First-principles data

1. LiSrHf7O16 in P1: PBEsol (remark: the magnetic order is undecided) magnetic moment 0.0 μB/atom
2. Fe5Ni7 in P4/mmm: r2SCAN+rVV10 largest atomic moment 3.12 μB, magnetisation 1.72 T, size of the spin polarisation at Fermi level 47 %, lead of parallel spins over the best other order 46 meV per magnetic atom
3. GaGeO₃ in P3̄1m: HSE06 with spin-orbit coupling where it matters, over all directions electron effective mass 0.30 m_e
4. ThNI in R-3m: r2SCAN+D4 bulk modulus 39 GPa
5. (130)-oriented ZrBi surface in Cmcm: LDA surface energy 1.2 J/m2
6. (130)-oriented Zr₆O surface in P222₁: r2SCAN surface energy 1.9 J/m2
7. Sr₂Cu₂CoO₂S₂ in I4/mmm: HSE06 theoretical band gap 2.7 eV
8. SrCaO2 in R-3m: the study of doping limits (r2SCAN, against HSE06's band edges) p-type doping limit above the valence-band top 0.11 eV, n-type doping limit below the conduction-band bottom -0.06 eV
9. Ag₂PbSe₃ in Cc: r2SCAN+rVV10 formation energy -0.1 eV/atom
10. PbCuAsO₄ in P1̄: DD-r2SCANH with spin-orbit coupling excess of the least direct gap over the band gap by DD-r2SCANH 0.12 eV
11. V5Mn6Ga in Immm, (001) surface: r2SCAN adsorption energy of O by r2SCAN -2.36 eV, adsorption energy of C by r2SCAN 1.63 eV, adsorption energy of C less that of O by r2SCAN 3.99 eV
12. SrGaSn in P6₃/mmc: PBEsol formation energy -0.6 eV/atom
13. RhTi₇(CO₃)₁₆ in P1̄: HSE06 theoretical band gap 1.9 eV
14. rock-salt BaS in Fm-3m: r2SCAN theoretical band gap 2.6 eV [lab value: band gap 3.78 eV]
15. (0001)-oriented Bi₂InS₄ surface in R3̄m: RPBE adsorption energy of CO by RPBE -0.01 eV, adsorption energy of COOH by RPBE 0.28 eV, adsorption energy of CO less that of COOH by RPBE -0.29 eV
16. Cu₄Hg₈AuGa₃S₁₆ in I4̄: r2SCAN volume 22 Å³/atom
17. ordered Ba₀.₁₂₅Ca₀.₈₇₅F₂ in Fm3̄m: r2SCAN, from the elastic constants longitudinal sound speed of a polycrystal 6.20 km/s, shear sound speed of a polycrystal 3.31 km/s, Debye temperature from the elastic constants 452 K
18. AuIn₅Se₈ in P4̄2m: r2SCANh theoretical band gap 0.9 eV
19. antiperovskite Mg3AsN in Pm-3m, start: r²SCAN: GW (G0W0 from r2SCAN) theoretical band gap 2.7 eV
20. (100)-oriented AgPS surface in Pnma: r2SCAN surface energy 0.3 J/m2
21. michenerite (BiPdTe): r2SCAN density 9.68 g/cm³, energy above competing phases -29 meV/atom, cohesive energy 3.23 eV/atom, states at Fermi level 0.46 per eV per atom [lab value: density 10 g/cm³ (michenerite, X-ray density, approximate)]
22. Ba5Sc6O14 in Cmc21: r2SCAN (remark: without LO-TO splitting) highest zone-center phonon 727 cm-1
23. BaSn₃S₄ in Pm: r2SCAN volume 27 Å³/atom
24. AgCuInGaTe₄ in I4̄, Fᵢ: a hydrogen-like model (on r2SCAN+rVV10's band mass) (remark: a hydrogen-like estimate) defect's acceptor level, above the valence-band top 0.03 eV, defect's deepest level, from the nearer band edge 0.03 eV
25. ordered CaLaFeSn₀.₈₇₅Ge₀.₁₂₅O₆ in P1: r2SCAN+U volume 12 Å³/atom
26. Co₂Sn₃Se₃ in R3̄: r2SCAN magnetic moment 0.0 μB/atom
27. ordered MgTe₀.₂₅Se₀.₅S₀.₂₅ in P4̄m2, atoms: as cut: G0W0 from r2SCAN theoretical band gap by G0W0 3.73 eV
28. Ti₄SiN₃ in P6₃/mmc: phonons alone in r2SCAN, at 300 K mean free path of electrons at 300 K in r2SCAN 3.4 nm
29. Pa₂CCl₂ in R3̄m: r2SCAN+D4 shear modulus 21 GPa, Young's modulus 54 GPa
30. SiSe in Pnma: r2SCAN+D4 shear modulus 18 GPa, Young's modulus 43 GPa
31. Sb₄AsTe₇ in P3̄m1: vdW-DF3-opt2 density 6.43 g/cm³, energy above competing phases 36 meV/atom, states at Fermi level 0.49 per eV per atom
32. Bi₂MnScO₆ in C2/c: r2SCAN+U (remark: the magnetic order is undecided) magnetic moment 0.0 μB/atom